| Compound | Space group | Case | Method | Remark | Result |
|---|---|---|---|---|---|
| Y4SbP2Bi | #123 | - | PET-OMat-S (machine-learned potential) | - | shear modulus (Hill average) 40.51 GPa; Young's modulus (Hill average) 101.3 GPa; highest zone-centre vibration of the computed cell 202.3 cm⁻¹; energy of mixing from Y4Sb3Bi and Y4P3Bi in the Pm-3m structure 48.82 meV/atom; Poisson's ratio (Hill average) 0.250; longitudinal speed of sound in a polycrystal 4.589 km/s |
| Au2Pd7Ta3 | #139 | neutral Au antisite on the Pd site (next to 2 Au, 6 Pd and 4 Ta), 24-atom cell, from the pure elements | DFT-HSE06 | doubtful: it includes the strain energy of another functional's geometry | formation energy 1.0 eV |
| Al3N2P | #119 | neutral Al vacancy (next to 4 N), 54-atom cell, from the pure elements | DFT-r2SCAN | - | formation energy 5.2 eV |
| Al2PtSr | #166 | (11-20)-oriented surface, 8.6 Å film | DFT-r2SCAN | - | theoretical band gap 0.0 eV |
| FeZrBa2O6 | #225 | - | DFT-PBEsol | - | lattice constant a 7.980 Å |
| double perovskite InOsCa2O6 | - | Ga at the In position, 1 in 4 | DFT-HSE06 | not the ground state | lattice constant a 5.451 Å; lattice constant b 5.631 Å; lattice constant c 9.498 Å; mean distance from the doped site to its 6 nearest neighbours 2.035 Å; change in volume per atom -1.958 % |
| Ba3SiS5 | #215 | - | HSE06+BSE | - | median energy of the optical transitions 5.935 eV |
| InRuZr | #63 | (010)-oriented surface, 11.8 Å film | r2SCAN+SOC | - | theoretical band gap 0.0 eV |
| RuHfSb | #216 | (110)-oriented surface, 8.8 Å film | DFT-PBEsol | - | theoretical band gap 0.0 eV |
| Ti2TaZn | P4/mmm | (110) surface, 4.5 Å film | AM05 | doubtful: it includes the strain energy of another functional's geometry | surface energy 2.2 J/m² |
| PdWP2 | P63/mmc | As substituting for P, 1 in 16 | SG4 | - | substitution energy 0.6 eV |
| Zn3CdS2Te2 | #156 | - | Stillinger-Weber (force field) | - | bulk modulus 78 GPa |
| Cd3O2S | Cc | (010) surface, 5.7 Å film | r2SCAN+rVV10 | - | theoretical band gap 1.6 eV |
| AuAgS2 | #14 | Se at the S position (3-fold site), 6.25% Se | PBE0 | - | theoretical widest gap near the Fermi level 1.854 eV; theoretical gap between filled and empty levels 1.854 eV |
| Al5Ti | #12 | (010)-oriented surface, 4.3 Å film | DFT-r2SCAN | - | density of states within about 0.2 eV of the Fermi level 0.403 states/eV per atom |
| Ni2Se3 | R-3c | (10-11) surface, 5.0 Å film | HISS | - | density of states within about 0.2 eV of the Fermi level 0.376 states/eV per atom |
| AgNi2Sc | #123 | Hf at the Sc position, 1 in 8 | DFT-r2SCAN | - | lattice constant a 3.996 Å; lattice constant c 3.550 Å; mean distance from the doped site to its 12 nearest neighbours 2.713 Å; change in volume per atom 0.460 % |
| Rh3V | #221 | Co at the vanadium position, 1 in 8 | DFT-r2SCAN | - | substitution energy 1.7 eV |
| Ni3Au3Te8 | R-3m | Fe substituting for Au (4-fold site), 1 in 6 | BLYP | doubtful: it includes the strain energy of another functional's geometry | substitution energy 0.0 eV |
| PtCo8Nb3 | #156 | Ta at the Nb position (next to 12 Co, 1 Nb and 3 Pt), 1 in 9 | DFT-PBEsol | not the ground state | lattice constant a 4.670 Å; lattice constant c 7.652 Å; mean distance from the doped site to its 16 nearest neighbours 2.766 Å; change in volume per atom -0.024 % |
| BiRuO4 | #14 | - | DFT-PBEsol | - | shortest distance between two atoms 1.898 Å |
| platinum dibismuthide | #164 | - | WC | - | density of states within about 0.4 eV of the Fermi level 0.575 states/eV per atom |
| Hf3Si | - | film, in (111) orientation,, about 7 Å thick, with Ti for the outermost Hf | DFT-r2SCAN | - | theoretical band gap 0.0 eV |
| NbCo6Al5 | Cmmm | - | SevenNet-l3i5 (machine-learned potential) | without LO-TO splitting | highest zone-center phonon 341 cm⁻¹ |
| Ti4HF7 | P-43m | - | DFT-PBEsol | - | density 4.195 g/cm³; mean distance to the nearest neighbour 2.165 Å; lattice constant a 5.050 Å; mean distance from H to its 4 nearest neighbours 2.121 Å; mean distance from F to its 4 nearest neighbours 2.197 Å |
| TiHfC2 | #160 | - | MACE-MPA-0 (machine-learned potential) | - | elastic constant C44 198.3 GPa; Poisson's ratio (Hill average) 0.199 |
| AlFe2LaO6 | #44 | (100)-oriented surface, 5.6 Å film | PBEsol+DMFT | - | largest lasting moment of a d shell in the paramagnet 4.683 μB; largest instantaneous moment of a d shell 4.713 μB |
| Si3Ge2C | #36 | - | DFT-PBEsol | - | transverse speed of sound in a polycrystal 4.392 km/s; elastic Debye temperature 565.1 K |
| MnInF3 | #12 | - | HISS | not the ground state | largest spin moment on one atom 4.415 μB |
| Sn3YLa4 | #140 | - | r2SCAN+SOC | - | density of states within about 0.4 eV of the Fermi level 0.999 states/eV per atom |
| SrBa2Br6 | #157 | neutral interstitial Sr, 27-atom cell | TASK | - | theoretical widest gap near the Fermi level 4.644 eV |
| AlPt3Mg2 | #65 | - | DFT-PBEsol | without LO-TO splitting | highest zone-center phonon 360 cm⁻¹ |